TlAuP2 (R3m)
functional: PBEsol
lowest optical phonon at the zone centre (negative if imaginary): 29.48 cm⁻¹

ordered In<sub>0.5</sub>Al<sub>0.5</sub>Sb (R3m), -2% axial strain in the [0001] direction
functional: SevenNet-0+D3(BJ) (machine-learned potential)
lowest optical phonon at the zone centre (negative if imaginary): 45.28 cm⁻¹

hexagonal diamond Si (P63/mmc), -0.5% biaxial strain in the (10-10) plane
functional: PBE
lowest optical phonon at the zone centre (negative if imaginary): 99.11 cm⁻¹

RuCuAl (F-43m), (111) in-plane biaxial strain of +3%, no out-of-plane cell relaxation
functional: PET-MAD-S 1.6 (machine-learned potential)
lowest optical phonon at the zone centre (negative if imaginary): 174.2 cm⁻¹

wurtzite CdS (P6<sub>3</sub>mc), biaxial ε<sub>∥</sub> = -1%, (10-10) plane
functional: SevenNet-l3i5+D3(BJ) (machine-learned potential)
lowest optical phonon at the zone centre (negative if imaginary): 32.72 cm⁻¹

cubic CaTiO<sub>3</sub>, at p = 1.5 GPa
functional: rigid-ion Morse (force field)
lowest optical phonon at the zone centre (negative if imaginary): 135.2 cm⁻¹

ilmenite-type LiTaO<sub>3</sub>
functional: PBEsol
lowest optical phonon at the zone centre (negative if imaginary): 115.4 cm⁻¹

BAl<sub>2</sub>N<sub>3</sub> (P6<sub>3</sub>mc)
functional: r2SCAN
lowest optical phonon at the zone centre (negative if imaginary): 124.1 cm⁻¹
mean electronic relative permittivity: 4.484
long-wavelength refractive index (mean over directions): 2.118
birefringence (extraordinary less ordinary index): -0.033

wurtzite AlN (P6<sub>3</sub>mc), constrained to the WN lattice
functional: PBEsol
lowest optical phonon at the zone centre (negative if imaginary): 121.1 cm⁻¹

Cs<sub>2</sub>CoAsI (Ima2)
functional: PET-OMat-S (machine-learned potential)
lowest optical phonon at the zone centre (negative if imaginary): -29.75 cm⁻¹

hexagonal close-packed Rh, at p = 6 GPa
functional: MEAM (force field)
lowest optical phonon at the zone centre (negative if imaginary): 175.5 cm⁻¹

ordered Cd<sub>0.5</sub>Hg<sub>0.5</sub>Se (P3m1), -0.75% axial strain in the [1-100] direction
functional: PBE
lowest optical phonon at the zone centre (negative if imaginary): 27.39 cm⁻¹

tetragonal ZrO<sub>2</sub>, biaxial ε<sub>∥</sub> = -3%, (001) plane
functional: PBE
lowest optical phonon at the zone centre (negative if imaginary): 123.2 cm⁻¹
mean electronic relative permittivity: 5.453
long-wavelength refractive index (mean over directions): 2.335
birefringence (extraordinary less ordinary index): -0.088
experiment: ZrO2 (tetragonal, P42/nmc): refractive index 2.05 (film, visible region, approximate); unstrained ZrO2 (baddeleyite, P21/c): size of the birefringence 0.07 (greatest minus least index); unstrained ZrO2 (tetragonal, P42/nmc): electronic permittivity 4.9 (average over directions)

MgScSe<sub>2</sub>I (I-4m2), at p = 6 GPa
functional: PBEsol
lowest optical phonon at the zone centre (negative if imaginary): -29.68 cm⁻¹

ordered W<sub>0.5</sub>Mo<sub>0.5</sub>Se<sub>2</sub>, atomically thin sheet, +2.4% uniaxial strain along the shortest lattice vector
functional: Stillinger-Weber (force field)
lowest optical phonon at the zone centre (negative if imaginary): 122.0 cm⁻¹

LaAuTi<sub>2</sub>O<sub>6</sub> (P4/mmm)
functional: PBE
lowest optical phonon at the zone centre (negative if imaginary): -78.26 cm⁻¹

ordered Ta<sub>0.5</sub>Nb<sub>0.5</sub>C (P4/mmm)
functional: RPBE
lowest optical phonon at the zone centre (negative if imaginary): 171.9 cm⁻¹

Ca<sub>2</sub>TiSnO<sub>6</sub> (I4/m), constrained to the Sr<sub>2</sub>TiSnO<sub>6</sub> lattice
functional: PBEsol
lowest optical phonon at the zone centre (negative if imaginary): -142.6 cm⁻¹
mean electronic relative permittivity: 5.101
long-wavelength refractive index (mean over directions): 2.259
birefringence (extraordinary less ordinary index): 0.029

γ-TiH (P4<sub>2</sub>/mmc), biaxial ε<sub>∥</sub> = +3%, (001) plane
functional: PET-OMAD-S (machine-learned potential)
lowest optical phonon at the zone centre (negative if imaginary): 220.6 cm⁻¹

Li<sub>2</sub>AgSb (Cmcm), biaxial ε<sub>∥</sub> = +2.4%, (001) plane
functional: LDA
lowest optical phonon at the zone centre (negative if imaginary): 19.00 cm⁻¹

Ba3SnTi2O9 (Cmm2)
functional: PBEsol
lowest optical phonon at the zone centre (negative if imaginary): 89.18 cm⁻¹

NaAsF4 (R-3m)
functional: LDA
lowest optical phonon at the zone centre (negative if imaginary): -178.3 cm⁻¹

ordered CdS<sub>0.5</sub>Se<sub>0.5</sub> (P3m1), biaxial ε<sub>∥</sub> = +0.75%, (0001) plane
functional: SevenNet-l3i5 (machine-learned potential)
lowest optical phonon at the zone centre (negative if imaginary): 39.07 cm⁻¹

ZrAlInC (P-6m2)
functional: PET-OMat-S (machine-learned potential)
lowest optical phonon at the zone centre (negative if imaginary): -26.44 cm⁻¹